compound	space group	theory	remark	result
Cd4TeSe2S	I-42m	r2SCAN+rVV10 and r2SCAN	signs depend on the cell's orientation	piezoelectric matrix element d14 (strain-charge form) 9.7 pC/N; piezoelectric matrix element d36 (strain-charge form) 8.9 pC/N
Ti2Fe3As2	R3m	r2SCAN meta-GGA	signs depend on the cell's orientation	piezoelectric matrix element d15 (strain-charge form) 3.9 pC/N; piezoelectric matrix element d22 (strain-charge form) 1.9 pC/N; piezoelectric matrix element d31 (strain-charge form) -0.1 pC/N; piezoelectric matrix element d33 (strain-charge form) 0.0 pC/N